First-principles data

GeHfO3 [Pm-3m, no. 221], at 12 GPa
functional: HSE06
remark: doubtful
hole eff. mass (directional harmonic avg.): 1.462 m_0

wurtzite-kesterite ZnAg2SiS4, +3% uniaxial strain along [010], other dimensions held
functional: r²SCAN
hole eff. mass (directional harmonic avg.): 0.941 m_0
strain energy: 5.010 meV/atom
σ_uniaxial (tensile > 0): 2.657 GPa